First-principles data

r²SCAN run on amorphous multicomponent oxide with In, Ga and Zn cations in a mole ratio of 4:1:1, In atom (bonded to 5 O; to 6 O without the defect; 2.22 Å from the defect) at an O vacancy (charge +2; the missing O was bonded to 3 In and 1 Ga; nearest metals In at 2.2 Å, In at 2.4 Å, Ga at 2.6 Å, In at 2.8 Å and In at 3.8 Å) (remark: such values missed their lab check, which had only other elements; a learned potential made the glass; the sign means little, as η is near 1) finished: C_Q(¹¹⁵In) = 132 MHz, η (EFG) = 0.96
transition-state theory on HSE06-D3(BJ)//r²SCAN+rVV10 run on amorphous SiO2 with 4.1 OH per nm², (1,3-cyclohexadiene)(p-cymene)ruthenium adsorbed on a full inhibitor layer of bis(dimethylamino)dimethylsilane (bound by SiMe2(NMe2)2 + H* → SiC4H12N* + C2H7N; 2.1 per nm²), less one molecule per cell,, 1.45 nm² cell (remark: not checked against measurements; one patch of a glass that a learned potential made; the reference layer relaxed to a lower form; the slab has a lower form; with estimated vibrations) finished: Arrhenius parameter Ea of molecular desorption at 250 °C = 0.92 eV, 150 °C rate constant for desorption as the intact molecule, as log10(k/s⁻¹) = 7.9, 250 °C rate constant for desorption as the intact molecule, as log10(k/s⁻¹) = 10.0, 350 °C rate constant for desorption as the intact molecule, as log10(k/s⁻¹) = 11.5
r²SCAN+rVV10 in VASP run on SiHMe(OEt)2 adsorbed on hydroxylated α-Al2O3(0001), with 15.3 bridging OH per nm², non-dissociative adsorption, θ = 0.73 nm⁻² (remark: not checked against measurements) finished: adsorption energy E_ads (negative = exothermic) = -1.09 eV
rev-vdW-DF2 run on Ru(CH2CHCH2)2* + O* → Ru(CH2CHCH2)(CH2CCH2)* + OH* on Ru(0001) (remark: this method missed its lab check; the barrier may be far too high, as the path may not begin at the reactant's lowest pose) finished: activation barrier with respect to the separately adsorbed reactants = 1.90 eV
r²SCAN-D4//ωB97X-D3(BJ) run on electron-induced dipolar dissociation of gaseous BH(NH2)2 into H⁻ and B(NH2)2⁺ (remark: not checked against measurements) finished: 0 K thermochemical limit for the reaction = 9.60 eV
r²SCAN on r²SCAN+rVV10 geometries run on phosphosilicate glass with one P to eight Si (modelled as Si32P4O74), reaction Si-O + NH3 → Si-NH2 + H-O of one molecule with one Si-O bond, at one 1.65 Å bond picked for a low transition state, with the attacked Si bonded to 4 O, and the leaving O to 1 P and 1 Si at an angle of 153° to the bond (remark: the same calculation in r2SCAN+rVV10 missed its lab check on reaction energies; the glass is a bond-switching model) finished: reaction energy ΔE referenced to the isolated molecule and the bare glass, negative if favorable = 0.56 eV
r²SCAN + Landauer transport run on titanium substituted on the Cu sublattice at the symmetric (101)[010] tilt grain boundary in θ-CuAl2, 1.08 solute atoms/nm² (remark: this method missed its lab check on pure metals' clean boundaries; a lower structure of the clean boundary exists; may not be converged) finished: ΔγGB (specific resistance change from the clean GB) = 0.19 fΩ m², area-normalized resistance = 0.859 fΩ m², mean probability of electron backscattering at the interface = 45.6 %, Landauer conductance per unit area = 0.5312 ×10¹⁵ S/m²
r²SCAN+rVV10 run on hydroxylated In2O3 (bixbyite) (111), 3.4 bridging OH/nm^2, reaction O-H* + Sn(NMe2)4 → O-Sn(NMe2)3* + HNMe2 (first ligand exchange), slab model with a 1.78 nm² lateral cell finished: Bader charge of the reacting O atom at the transition state = -1.26 e, Bader charge of the reacting H atom at the transition state = 0.55 e, Bader charge of the reacting Sn atom at the transition state = 2.21 e, Bader charge of the reacting N atom at the transition state = -1.20 e
transition-state theory on r²SCAN+rVV10 run on clean (110) facet of W, ZrCl4 adsorbed on a full inhibitor layer of (dimethylamino)trimethylsilane (bound by SiMe3(NMe2) → SiC5H14N* + ½ H2; 2.0 per nm²), less one molecule per cell,, 1.48 nm² of surface per supercell (remark: not checked against measurements; with estimated vibrations) finished: Arrhenius parameter Ea of molecular desorption at 250 °C = 3.81 eV, log10 of the frequency factor for molecular desorption in s⁻¹ at 250 °C = 17.7, 150 °C rate constant for desorption as the intact molecule, as log10(k/s⁻¹) = -27.7, 250 °C rate constant for desorption as the intact molecule, as log10(k/s⁻¹) = -19.0, 350 °C rate constant for desorption as the intact molecule, as log10(k/s⁻¹) = -13.2
RPBE//rev-vdW-DF2 run on reaction W(CH3NCH2)(N(CH3)2)* → W(N(CH3)2)* + CH3NCH2* on Si-terminated tetragonal WSi2(112) (remark: a much lower path may exist; an earlier saddle may be higher) finished: energy barrier for the surface reaction from the adsorbed initial state = 1.03 eV
r²SCAN+rVV10 run on Mn_Ti–V_O defect complex at the 180° (100) domain wall in tetragonal PbTiO3, pseudomorphic to SrTiO3 in a and b, two-site defect carrying charge 0 at (0.5, 0.5, 0.5) and (0.5, 0.5, 0) in the high-symmetry nonpolar cell, 1 per 65 Å² of DW, motion in the flat-wall approximation (remark: not checked against measurements) finished: domain-wall propagation barrier in the absence of the defect, at equal wall area = 0.317 eV
r²SCAN+rVV10 run on bare Si0.5Ge0.5(100), with buckled dimers (p(2×2)), reaction SiCl4 → SiCl3* + Cl*, 1.22 nm² cell (remark: one random arrangement of the alloy) finished: bond distance of the new Si-Ge bond in the final state = 2.36 Å, bond distance of the new Cl-Si bond in the final state = 2.09 Å
CCSD(T)//ωB97X-D3(BJ) run on gas-phase dissociative ionization e⁻ + SeMe(SiH3) → Se(SiH3) + CH3⁺ + 2 e⁻ (remark: not checked against measurements) finished: 0 K thermochemical limit for the reaction = 12.44 eV
rev-vdW-DF2//r²SCAN+rVV10 run on HfF4(100), reaction HfH* + F* + H2(g) → HfH2* + HF(g) at a top Hf atom (originally bonded to 6 F), 1.52 nm² cell (remark: not checked against measurements) finished: ΔE_uptake of the ligand = 2.07 eV
r²SCAN+rVV10 run on orthorhombic antipolar ZrO2 (space group No. 61, Pbca) containing samarium on 12.5% of its cation sites and charge-balancing oxygen vacancies on 3.12% of its O sites, stress-free, Zr28Sm4O62 SQS supercell, one configuration finished: crystal volume per cation-sublattice site = 34.66 Å3
rev-vdW-DF2 run on Rh(MeCp) adsorbed on Rh(111) (remark: this method missed its lab check) finished: formation energy E_f with respect to solid rhodium and gaseous CH4 and H2 = 5.42 eV
HSE06 run on monoclinic hafnia, complex of an oxygen vacancy and an aluminum dopant on a hafnium site, global-minimum configuration found for each charge state (remark: not checked against measurements) finished: relaxation volume of the defect with charge 0 = -3.5 Å3
HSE06 on r²SCAN geometries run on amorphous multicomponent oxide with In, Ga and Zn cations in a mole ratio of 2:3:1, In atom (bonded to 6 O at 2.12 to 2.26 Å), non-defective cell, melt-quench realization 2 (remark: such values missed their lab check, which had only other elements; a learned potential made the glass) finished: C_Q(¹¹⁵In) = 127 MHz
HSE06-D3(BJ)//r²SCAN+rVV10 run on In0.25Ga0.75N (0001) growth surface, 2×2, with N adatoms and H surface coverage, reaction Mg(C5H5)2(g) + H* → MgC5H5* + C5H6(g) (exchange with a surface group; the molecule's C atom bonds to the surface group's H atom, and the rest of the molecule stays on the surface) at a surface N adatom, slab model with a 1.11 nm² lateral cell (remark: not checked against measurements; one random arrangement of the alloy) finished: adsorption energy before reaction (negative if bound) = -1.81 eV, energy change on going from the separated reactants to the separated products = 0.58 eV, reaction energy excluding product desorption (separated reactants to adsorbed products) = -0.26 eV, energy cost of desorbing the gaseous product from the surface = 0.84 eV
ωB97M(2)//PBE0-D3(BJ) run on gas-phase reaction Ge(NEt2)2 → GeH(NEt2) + EtN=CHMe (remark: not checked against measurements) finished: reaction enthalpy at 298 K = 115.1 kJ/mol
ωB97X-D3(BJ) run on the gas-phase silylation WCl5 + Si2H6 → W(SiH3)Cl4 + SiH3Cl finished: activation entropy ΔS‡ at 298 K and 1 bar for the doublet pathway from isolated reactants = -173.3 J/(mol K), ZPVE term in the enthalpy barrier for the doublet channel with respect to infinitely separated reactants = 7.1 kJ/mol
LDA on PBEsol geometries run on amorphous FeSi2, melt-quenched, begun with parallel moments (remark: a learned potential made the glass) finished: g(EF) = 0.33 states/(eV atom), energy above the P4/mmm crystal = 0.212 eV/atom
r²SCAN on r²SCAN+rVV10 geometries run on gaseous dimethyl disulfide (Me2S2), C atom (bonded to 3 H and S; one of 2 alike), isolated gas-phase molecule finished: Bader charge on C in the ground state = -0.07 e, q_Bader(C) with the core hole (hole charge included) = -1.08 e
HSE06-D3(BJ)//r²SCAN+rVV10 run on model native oxide of Mo: a-MoO3, 4.1 OH nm⁻², reaction AcOH → OAc* + H* (by O-H scission; AcOH = acetic acid), 1.46 nm² of surface per supercell (remark: not checked against measurements; one patch of a glass that a learned potential made) finished: reaction energy to the adsorbed products, relative to the separated reactants = -0.42 eV